CuZn2GaS4 [I-42m] by r²SCAN+rVV10 => magnetic moment 0.00 μB/atom
ZrH [P4/nmm] by PBEsol => mass per unit volume 5.98 g/cm3, N(E_F) 0.61 per eV per atom
RbGa25Ge23Te24 [R3, #146] by r²SCAN+rVV10 => ΔE_f -0.28 eV per atom
YAuCl6 [C2, #5] by r²SCAN+rVV10 => computed electronic band gap 1.32 eV
BaBeSi2O6 [P21, #4] by r2SCAN => mass per unit volume 4.07 g/cm3, crystal binding energy relative to isolated atoms 6.36 eV per atom
Ti2WC3 [R-3m, #166] by r2SCAN => ΔE_f -0.73 eV per atom
NaLiMnO3 [C2/m, #12] by r²SCAN+U => mean atomic volume 9.3 Å³/atom
ordered Hf0.5Zr0.5I2 [P2/m, #10] by r²SCAN+rVV10 => mass per unit volume 7.01 g/cm3, decomposition energy ΔE_d (compound minus competing phases) 206 meV/atom, crystal binding energy relative to isolated atoms 3.84 eV per atom, N(E_F) 0.46 per eV per atom